Simulation summary

According to LAK, tetragonal ZrCoZn5 (P4/mmm, tetragonal) has a DOS near E_F (about ±0.2 eV) of 0.533 states/eV per atom.
According to HSE06+D3(BJ), C14H18Br2N2Pd (P-1) (at 2 GPa) has a calculated direct band gap of 3.833 eV.
At the HSE06 level, orthorhombic CsRb3P2F10 (Pmm2, orthorhombic) shows a calculated direct band gap of 5.709 eV, a polycrystalline shear modulus in the Voigt-Reuss-Hill approximation of 6.76 GPa, a Hill-averaged Young's modulus of 17.86 GPa, a ν (Hill average) of 0.320, a longitudinal wave speed c_L in a polycrystal of 2.796 km s⁻¹ and a transverse acoustic velocity v_T in polycrystalline form of 1.438 km s⁻¹.
According to r²SCAN, tetragonal Sc2GaAlN4 (I-4, tetragonal) (-1.5% axial strain in the [110] direction) has a lowest zone-center optical phonon frequency (negative if imaginary) of 224.6 cm-1, a direction-averaged optical dielectric constant of 5.689 and a static refractive index n(0) averaged over directions of 2.385.
According to PET-OMAD-S (machine-learned potential), rhombohedral Ga7P2N4Sb (R3m, rhombohedral) has a second-order elastic constant C11 of 154.0 GPa, a second-order elastic constant C12 of 69.01 GPa, a second-order elastic constant C13 of 40.98 GPa, a second-order elastic constant C33 of 138.2 GPa and a second-order elastic constant C44 of -13.37 GPa.
According to optPBE-vdW, monoclinic Cu2MnSiS3Se (Cm, monoclinic) (P = 5 GPa) has a net magnetization of 0.62 Bohr magnetons per atom.
According to WC, tetragonal CuZrP2 (P4/nmm, tetragonal) has a DOS near E_F (about ±0.2 eV) of 0.332 states/eV per atom.
At the PBE0 level, C16H4Cl4N4 (P-1) shows a calculated E_gap of 2.96 eV.
At the r2SCAN+SOC level, cubic perovskite SrFeO3 (Pm-3m, cubic) shows a DOS near E_F (about ±0.2 eV) of 0.164 states/eV per atom, a maximum site-projected spin moment of 3.385 μB and a maximum magnitude of the site-projected orbital moment of 0.012 μB. When it is measured, the ordered moment is 2.7 μB (cubic perovskite, for Fe, spiral order, near-stoichiometric oxygen).
According to HSE06, LiNbRuSi (F-43m) has an electron effective mass m* of 0.32 m0.
According to r²SCAN, orthorhombic Ti3Nb2Ru3 (Cmmm, orthorhombic) has a lattice constant a of 6.273 Å, a b-axis length of 8.743 Å, a lattice constant c of 4.499 Å, a crystal density of 8.515 g cm⁻³, an average nearest-neighbor distance ⟨d_NN⟩ of 2.687 Å and a shortest Ru nearest-neighbour distance of 2.684 Å.
According to r²SCAN, tetragonal Ni9AuBi2 (P4/mmm, tetragonal) has a formation energy of 0.17 eV/atom.
According to HSE06, CaVO2 (C2/m) has a maximum site-projected spin moment of 2.529 μB.
According to rev-vdW-DF2, trigonal Sn3Si5C8 (P3m1, trigonal) has a crystal density of 4.707 g cm⁻³, an average nearest-neighbor distance ⟨d_NN⟩ of 1.897 Å, a lattice constant a of 3.003 Å, a lattice constant c of 26.77 Å and a mean distance between the Sn site and its first-shell neighbors of 2.307 Å.
According to r²SCAN, CaPd4O8 (R-3m) (on the lattice of BaPd4O8) has a DOS near E_F (about ±0.4 eV) of 0.702 states/eV per atom.
At the PBEsol level, hexagonal BaCo2Si (P63/mmc, hexagonal) (-3.6% (0001) biaxial strain, out-of-plane dimension fixed) shows an average nearest-neighbor distance ⟨d_NN⟩ of 2.465 Å, a shortest Co nearest-neighbour distance of 2.263 Å and a maximum distance from Co to its first-shell neighbors of 2.326 Å.